transition-state theory on rev-vdW-DF2//r²SCAN+rVV10 gives the reaction N-H* + Si(nPr)(OMe)3 → N-Si(nPr)(OMe)2* + MeOH (Si(nPr)(OMe)3 = trimethoxy(propyl)silane) on a-Si3N4 slab terminated by NH2 (4.3 nm⁻²) and NH (4.3 nm⁻²) (10 Pa gas pressure, 1.16 nm² cell) (remark: not checked against measurements; its edge-sharing tetrahedra may be unusually reactive; one patch of a glass that a learned potential made; the slab has a lower form) an activation energy from the local Arrhenius slope for gaseous product desorption at 250 °C of 0.37 eV and a log10(k_des/s⁻¹) of the gaseous product at 250 °C of 11.9.
r²SCAN+rVV10 predicts that orthorhombic Pca2₁ ZrO2 with Ge on 12.5% of cation sites, the dopants ordered in consecutive neighbouring cation planes perpendicular to the polar phase's a axis (σ = 0, Zr28Ge4O64 simulation cell, monodomain, direction 1 = longest axis, direction 3 = +P defined from the fluorite structure) (remark: not checked against measurements) has a piezoelectric coefficient d33 of -2.4 pm/V, a piezoelectric coefficient d31 of -2.5 pm/V, a piezoelectric coefficient d32 of -3.1 pm/V, a piezoelectric coefficient d15 of -2.6 pm/V, a piezoelectric coefficient d24 of 9.4 pm/V and a piezoelectric strain coefficient d33,f of a laterally clamped film, along c of -4.17 pm/V.
r²SCAN with half a core hole predicts that an O atom (neighbours Ga at 1.84 Å (which has 5 O), Ga at 1.93 Å (6 O), Ga at 2.12 Å (5 O), Ga at 2.15 Å (5 O)) in Ga2O3 in the amorphous state (pristine structure from quench run 1, 1 eV line broadening, absolute energy scale set by the measured peak of ZnO) (remark: not checked against measurements; a learned potential made the glass) has an absolute height of the 1st of 3 peaks in the oxygen K-edge absorption spectrum of 1.14 Mb, an O K-edge XAS peak cross-section (peak 2 of 3) of 0.96 Mb and an O K-edge XANES peak cross-section (peak 3 of 3) of 1.14 Mb.
optB88-vdW//r²SCAN+rVV10 predicts that the reaction O-H* + Ru(EtCp)2 → O-Ru(EtCp)* + EtCpH (Ru(EtCp)2 = bis(ethylcyclopentadienyl)ruthenium) at a full inhibitor layer of (dimethylamino)trimethylsilane (bound by SiMe3(NMe2) + H* → SiC3H9* + C2H7N; 2.5 per nm²), less one molecule per cell, on disordered RuO2 on Ru(0001) with an OH density of 3.8 nm⁻² (ruthenium native-oxide model) (lateral cell area: 1.57 nm²) (remark: not checked against measurements; an unconfirmed saddle; its electronic state is in doubt; one patch of a glass that a learned potential made) has a TS energy relative to separated reactants of 1.27 eV, an Ea from the adsorbed state of 2.36 eV and a shift of the transition-state energy by the inhibitor, inhibited less uninhibited surface, each at its best site of 1.17 eV.
LDA on rescaled PBEsol geometries predicts that a step running parallel to [010] on Al-terminated (100) terraces of ruthenium aluminide (Pm-3m) (unreconstructed single-layer step, vicinal (201) surface, terrace width 6.0 Å, most stable edge termination in PBEsol at mid-range chemical potentials, lowest-coordinated atom 6-fold Al, excess of 0.5 Al atoms per period relative to bulk plus terraces) (remark: such dipoles came out smaller than the few measured ones) has a step dipole moment per repeat unit (positive when it reduces the work function) of -0.385 D.
r²SCAN on RPBE geometries predicts that molybdenum on the cobalt site at the prism-plane a-type edge dislocation in cobalt (P6_3/mmc) (b = 1/3⟨11-20⟩, ξ ∥ [0001], gliding on (1-100), periodic images of the defect 8.2 Å apart along the line) (remark: this method missed its lab check in other metals; relaxed with another moment than this method's; this method wrongly puts fcc cobalt below hcp) has an Eb to the dislocation, positive if attractive of 0.77 eV.
r2SCAN gives an O atom (bonded to 3 Ga; 2.53 Å from the defect) at interstitial H (charge +1; as a hydroxyl; nearest metals Ga at 2.5 Å, Ga at 2.5 Å, Ga at 2.7 Å, Ga at 3.3 Å and Ga at 3.5 Å) in amorphous In-Ga-O with In:Ga = 1:2 (remark: such values missed their lab check; a learned potential made the glass) a ¹⁷O C_Q of 5.89 MHz and a ηQ of 0.66.
rev-vdW-DF2 predicts that an ordered monolayer of the carboxylic acid C11H5F17O2 (R-COOH → RCOO* + H*, R = 1H,1H,2H,2H-perfluorodecyl, H* on a surface anion) on pristine Cu2O(111) (grafting density 3.23 molecules/nm², 1 per simulation cell) (remark: this kind of calculation missed its lab check; such tilts were far too large; a non-stoichiometric surface may be more stable; includes a rearrangement of the surface) has a chain tilt angle from the surface normal of 39 degrees.
HSE06 + transition-state theory with a kT/h prefactor gives non-defect Hf-O bond near the interface of a-In3GaZn2O8 covered by a-HfO2 (1.7 Å into the amorphous HfO2 from interface 1, total charge 0, reaction: among the atoms of Hf-O + H2, a step that breaks Zn-O and H-H and forms In-H, Zn-O and O-H) (remark: one path at one site in one model; a more direct path may be much lower; not checked against measurements) a log10 kf (kf in s⁻¹, ZPE-corrected) at 125 °C of 8.6, a log10 kf (kf in s⁻¹, ZPE-corrected) at 400 °C of 10.6, a base-10 logarithm of the reverse rate constant (s⁻¹) including zero-point energy at 125 °C of 6.5 and a base-10 logarithm of the reverse rate constant (s⁻¹) including zero-point energy at 400 °C of 9.3.
LDA on r²SCAN+rVV10 geometries gives a free-standing (101) film of 2 cation layers cut from tetragonal (P42/nmc) HfO2 (indexed on a 3.6 × 3.6 × 5.2 Å cell, with 4 H2O taken up on each face per 45 Å² cell) (remark: not checked against measurements; it may have no barrier to the lower form; sensitive to the arrangement of H; only metastable) an unsigned vacuum potential jump ΔV_vac between opposite faces of 0.00 eV.
LDA gives hexagonal wurtzite AlN with a cation-site Be fraction of 2.08% and an anion-site O fraction of 2.08% (fully relaxed Al47BeN47O supercell, one special quasi-random structure) (remark: the same calculation in r2SCAN+rVV10 missed its lab check) an optical dielectric constant normal to the c-axis of 4.42 and a high-frequency dielectric constant parallel to the c axis of 4.63.
r²SCAN+rVV10 gives a free-standing (10-10) film of 12 cation layers cut from α (corundum, R-3c) Al2O3 (indexed on a 4.8 × 4.8 × 13.0 Å cell, with 6 HF taken up on each face per 62 Å² cell) (remark: not checked against measurements) a vertical distance from cation layer 1 to cation layer 2, counted from the surface and averaged over the upper and lower faces of 1.432 Å, a vertical distance from cation layer 2 to cation layer 3, counted from the surface and averaged over the upper and lower faces of 1.349 Å, a vertical distance from cation layer 3 to cation layer 4, counted from the surface and averaged over the upper and lower faces of 1.386 Å, a vertical distance from cation layer 4 to cation layer 5, counted from the surface and averaged over the upper and lower faces of 1.365 Å, a vertical distance from cation layer 5 to cation layer 6, counted from the surface and averaged over the upper and lower faces of 1.375 Å and a vertical distance from cation layer 6 to cation layer 7, counted from the surface and averaged over the upper and lower faces of 1.369 Å.
r2SCAN predicts that polar orthorhombic (Pca21) HfO2 with Sr on 6.25% of the cation sites and compensating vacancies on 3.12% of the O sites ((111) film at -2% biaxial strain, one quasi-random Hf30Sr2O62 cell) (remark: not checked against measurements) has an a lattice parameter of 5.234 Å, a unit-cell parameter b of 5.008 Å and a c-axis lattice parameter of 5.090 Å.
transition-state theory on r²SCAN+rVV10 gives the reaction B-O + HF → B-F + H-O of one molecule with one B-O bond in amorphous Si28B6P4O75 (BPSG, 3 B : 2 P : 14 Si) (at a single typical bond 1.36 Å long, where the attacked boron has 3 B–O bonds and the leaving oxygen has 1 O–B and 1 O–Si bonds 127° apart) (remark: not checked against measurements; the glass is a bond-switching model; may be several orders of magnitude too high; the attacked bond doesn't fully break; no tunnelling or back reaction) a common logarithm of the rate constant in s⁻¹ at T = 25 °C, given a molecule neighboring the bond of -13.0 and a base-10 logarithm of the per-bond reaction rate in s⁻¹ under equilibrium with the gas phase (p = 1 bar, T = 25 °C) of -13.0.
transition-state theory on r²SCAN-D4//PBE0-D3(BJ) predicts that the gas-phase reaction Pt(MeCp)Me3 + SiH4 → Pt(MeCp)HMe2 + SiH3Me (remark: not checked against measurements; oxidative addition wasn't searched) has a log10 of the pseudo-first-order rate coefficient (s⁻¹) at 200 °C under 100 Pa of the co-reactant of -13.9, a log10 of the pseudo-first-order rate coefficient (s⁻¹) at 300 °C under 100 Pa of the co-reactant of -11.1 and a log10 of the pseudo-first-order rate coefficient (s⁻¹) at 400 °C under 100 Pa of the co-reactant of -9.2.
LDA predicts that HfO2 (polar orthorhombic, No. 29) doped with Sc and Ta on 12.5% and 12.5% of the cation sites respectively (cell and ions relaxed to zero stress, single Hf24Sc4Ta4O64 SQS cell, single-domain state, 1 along the long axis, 3 along P measured from the fluorite phase) (remark: not checked against measurements) has a piezoelectric coefficient d33 of -2.4 pm/V, a piezoelectric coefficient d31 of -2.1 pm/V, a piezoelectric coefficient d32 of -1.8 pm/V, a piezoelectric coefficient d15 of -2.3 pm/V, a piezoelectric coefficient d24 of 7.5 pm/V and a piezoelectric strain coefficient d33,f of a laterally clamped film, along c of -3.66 pm/V.
r²SCAN+rVV10 predicts that the reaction Y* + F* + CH3OH(g) → Y(OCH3)* + HF(g) at a top Y atom (originally bonded to 8 F) on YF3(010) (1.66 nm² cell) (remark: not checked against measurements) has a ligand-uptake reaction energy of 0.52 eV.
r²SCAN-D4//ωB97X-D3(BJ) gives dissociative electron attachment to gas-phase TaF4(OH) yielding TaF3(OH)⁻ + F (remark: not checked against measurements) a reaction threshold energy from thermochemistry at 0 K of 4.84 eV.
r²SCAN + Boltzmann transport with a constant relaxation time gives NiPdSi (P-62m) (at the r2SCAN equilibrium geometry) (remark: this method missed its lab check on Hall coefficients for a constant mean free path; the mean Hall coefficient's sign depends on the scattering that is assumed) a 295 K ordinary Hall coeff. (low field, B along a, − for electrons, + for holes) of 3.21 ×10⁻¹⁰ m³/C, a 295 K low-field ordinary Hall coefficient (B along c, electrons negative, holes positive) of -9.89 ×10⁻¹⁰ m³/C and a direction-averaged initial slope dρ_H/dB of the ordinary Hall resistivity at 295 K (negative if electron-like) of -1.16 ×10⁻¹⁰ m³/C.
r²SCAN+rVV10 gives SiO2(101) (α-cristobalite, 4.9 single silanols per nm² as prepared) after adsorption of HF to a coverage of 2.5 per nm² (lateral cell area of 1.63 nm²) a mean net atomic charge (Bader) of added F with 1 Si neighbors of -0.87 e and a mean length of the F-Si bonds formed by added F with Si coordination number 1 of 1.581 Å.
rev-vdW-DF2 gives B in place of one Mo atom 4.6 Å below the Mo/Si-terminated tetragonal MoSi2(110) surface (B relaxes off the site) (remark: metastable, as the impurity lies lower away from the site) a height h of B above the top atoms of the bare surface of -3.80 Å, a B off-centering distance of 1.31 Å, a distance from the boron atom to its nearest silicon neighbor of 2.01 Å, a distance from the boron atom to its nearest molybdenum neighbor of 2.25 Å, an AIM atomic charge q_B of -1.29 e and a maximum host-atom displacement of 0.26 Å.
HISS predicts that O interstitial in 1:2:1 (In:Ga:Zn) amorphous In-Ga-Zn oxide (at a site where it rests at charge 0 as a peroxide ion, with O bonded to In at 2.14 Å, In at 2.20 Å, and O bonded to Zn at 2.01 Å, Zn at 2.21 Å, In at 2.25 Å) (remark: a learned potential made the glass; not checked against measurements, and a related check on crystals missed; a single hole may be bound too weakly; one site in one model) has a charge-state transition level (0/-1) under the CBM of 0.40 eV, a charge-state transition level (-1/-2) under the CBM of 1.96 eV, a charge-state transition level (0/-1) referenced to the VBM of 3.34 eV and a charge-state transition level (-1/-2) referenced to the VBM of 1.78 eV.
harmonic transition-state theory on r²SCAN+rVV10//rev-vdW-DF2 predicts that the elementary step cyclo[C(CHCH3)CHCHCHCH]* + O* -> cyclo[C(CHCH2)CHCHCHCH]* + OH* on the Ir(211) surface (remark: the same calculation in rev-vdW-DF2 missed its lab check on barriers) has a log10 k_fwd (s⁻¹ per site, unit coverages) at 200 °C of -0.9, a log10 k_fwd (s⁻¹ per site, unit coverages) at 300 °C of 1.5, a log10 k_fwd (s⁻¹ per site, unit coverages) at 400 °C of 3.3 and a base-10 logarithm of the per-site reverse rate constant in s⁻¹ at 300 °C and unit coverages of -1.4.
ωB97M-V//ωB97X-D3(BJ) predicts that gaseous Al(Me-amd) (name: (N,N'-dimethylacetamidinato)aluminium) (remark: not checked against measurements; the ion is at best metastable; a dipole-bound anion wouldn't show in this basis) has an adiabatic electron affinity of -0.45 eV.
rev-vdW-DF2 predicts that the SiClF* → SiCl* + F* step on ruthenium/silicon-terminated CsCl-type RuSi(110) (remark: this method missed its lab check) has an activation energy (Ea) relative to the adsorbed reactant state of 0.76 eV.
ωB97X-D3(BJ) gives gaseous ReS3 (name: rhenium trisulfide) a ZPVE of 0.136 eV.
r²SCAN+rVV10 predicts that body-centered cubic tantalum has a change in equilibrium volume relative to rev-vdW-DF2 of -0.5 %.
r2SCAN gives Ce-substituted HfO2 with the tetragonal P42/nmc structure and an Ce cation fraction of 25% (fully relaxed Hf24Ce8O64 supercell, one special quasi-random structure) (remark: the tetragonal cell is distorted, and is tetragonal only on average) a shortest lattice parameter of the pseudocubic cell of 5.164 Å, an intermediate axis length of the pseudocubic unit cell of 5.182 Å and a long-axis lattice parameter of the pseudocubic cell of 5.309 Å.
r²SCAN on HSE06 geometries predicts that the silicon self-interstitial (Si_i) in zinc-blende Si0.5Ge0.5 (an ordered alloy, charge +1, spin 1/2, about C1 symmetry, nucleus: Si with 4 Ge at 2.38 to 2.40 Å, 3.47 Å from the atom with the most spin) (remark: this charge is never the stable one; sensitive to the k-mesh; the isotropic part lacks core polarization) has an isotropic hyperfine constant a(²⁹Si) of -20.3 MHz and a silicon-29 dipolar hyperfine coupling constant (A∥ − A_iso)/2 of -0.84 MHz.
HSE06 on r²SCAN+rVV10 geometries gives hexagonal WS2 (2H, P63/mmc) with 6.25% Br occupancy of the S site (2.3×10²¹ Br atoms/cm³) (periodically doped bulk layered solid, neutral dopants, cell held at the pristine r2SCAN+rVV10 size and shape, no spin-orbit interaction) (remark: this method missed its lab check; the sampled k-points may miss some valleys) an optical effective mass for the same electron doping modelled by a uniform neutralising background instead of dopants of 0.582 m0 and an unscreened ωp of the jellium-compensated pristine host at equal electron concentration of 2.33 eV.
r²SCAN+rVV10 predicts that polar orthorhombic (Pca21) HfO2 with Cr on 18.8% of the cation sites and compensating vacancies on 4.69% of the O sites (stress-free, one quasi-random Hf26Cr6O61 cell, single domain, axis 1 the long one and 3 along the polarization as counted from fluorite) (remark: not checked against measurements) has a second-order elastic constant C44 of 85 GPa, a second-order elastic constant C55 of 51 GPa and a second-order elastic constant C66 of 85 GPa.
transition-state theory on r²SCAN+rVV10 predicts that the reaction Si-H* + AsH3 → Si-AsH2* + H2 on H–Si(110) (every top-layer Si singly H-terminated) (10 Pa gas pressure, 1.25 nm² cell) (remark: this method missed its lab check on sticking probabilities) has a lg(r_net / s⁻¹) per site, competing pathways excluded, T = 150 °C of -21.0, a lg(r_net / s⁻¹) per site, competing pathways excluded, T = 250 °C of -16.7, a lg(r_net / s⁻¹) per site, competing pathways excluded, T = 350 °C of -13.7 and a lg(r_net / s⁻¹) per site, competing pathways excluded, T = 450 °C of -11.5.